Calculated properties

Task: estimate the r²SCAN+rVV10 result for Zn3Te2Se (Imm2).
Answer: E_f -0.62 eV per atom

Task: estimate the r²SCAN with the RPA's correction result for a neutral vacancy on the Pt sublattice in Pt5CdSi (P4/mmm).
Answer: formation energy of a neutral Pt vacancy including the random phase approximation correction 0.89 eV

Q: What does DFT (r2SCAN) give for Th5Pb3(0001) (P63/mcm)?
A: The vacuum work function is 3.02 eV.

Q: What does the study of a molecule's splitting in DFT (r²SCAN, on a path from the gas that only a learned potential relaxed) give for the (101) surface of WBe12 (I4/mmm) (remark: on the first side of (101))?
A: The r2SCAN H2(g) dissociative chemisorption barrier is 0 eV.

Task: estimate the DFT (r2SCAN) result for Ag8Cu8Hg8Ge7MoS32 (I-4).
Answer: crystal density 5.57 g/cm³, formation energy with respect to competing phases 34 meV/atom and atomisation energy per atom 3.22 eV per atom

Q: What does hybrid DFT (HSE06) give for Sc2Se3 (Fddd)?
A: The calculated band gap is 1.46 eV.
Experiment gives it a band gap of 2.13 eV.

Q: What does r²SCAN+rVV10 give for Ca4HgSe5 (R3m)?
A: The total magnetic moment per atom is 0.00 μB per atom.

Q: What does DFT (r2SCAN) give for CsCo3O6 (C2/m)?
A: The volume is 14.3 Å³ per atom.

Task: estimate the DFT (r2SCAN) result for silver hollandite (AgMn4O8).
Answer: crystal density 5.67 g/cm³, formation energy with respect to competing phases 15 meV/atom, atomisation energy per atom 4.80 eV per atom and Fermi-level density of states 0.32 per eV per atom

Task: estimate the DFT (r2SCAN) result for antiperovskite MgCo3C.
Answer: E_f 0.05 eV per atom

Task: estimate the DFT (r2SCAN) result for La10Bi8O27(010) (P1) (remark: may be polar).
Answer: surface energy σ 0.33 J m⁻²

Q: What does DFT (r2SCAN) give for ZrTi4N(100) (C2/c)?
A: The ΔE_H* (r2SCAN) is -1.29 eV, the E_ads of OH (r2SCAN) is -2.82 eV and the r²SCAN adsorption energy difference ΔE_H − ΔE_OH is 1.53 eV.

Q: What does DFT (r2SCAN) give for Fe8Co2Si (C2/m)?
A: The shear elastic modulus is 82 GPa and the modulus of elasticity is 214 GPa.

Q: What does DFT (r2SCAN) give for SrHfO3 (R-3)?
A: The volume is 14.8 Å³ per atom.

Task: estimate the DFT (r2SCAN) result for Ba2AgAl7 (P-4m2).
Answer: shear elastic modulus 32 GPa and modulus of elasticity 80 GPa

Task: estimate the DFT (r2SCAN) result for Pd3In7 (Im-3m).
Answer: bulk modulus K 86 GPa